Calculated properties

evGW@r2SCAN run on orthorhombic Ga₂AlPAs₂ (space group Imm2) finished: theoretical direct gap Eg,dir = 2.326 eV